Calculated properties

| compound | case | theory | remark | energy relative to the polar form [meV per 5-atom cell] |
|---|---|---|---|---|
| α-In2Se3-type monolayer of Al2SeTe2 (Te-Al-Se-Al-Te from the bottom) | in a form with sixfold metals and the middle anion centred (AbCaB), on its own relaxed lattice | GGA-PBEsol | not checked against measurements; the gap closes away from the polar form, so it's sensitive to the k-mesh | 290.19 |
| an α-In2Se3-type monolayer of AlGaSSe2 (Se-Al-S-Ga-Se from the bottom) | the polar form is the one with its fourfold metal below, in a form with sixfold metals and the middle anion centred (AbCaB), on its own relaxed lattice | DFT-LDA | not checked against measurements | 119.36 |